Computed values

Na3Mo2Br9 in Cm
functional: r²SCAN+rVV10
formation enthalpy: -1.18 eV per atom

Cs2MgAs2 in Ibam
functional: r²SCAN+rVV10
formation enthalpy: -0.54 eV per atom

dicopper sulfate in Fddd
functional: r2SCAN
formation enthalpy: -0.97 eV per atom
experimental value: formation enthalpy -748 kJ/mol, or -1.11 eV/atom (298.15 K)

ScSiB in Imma
functional: r2SCAN
formation enthalpy: -0.61 eV per atom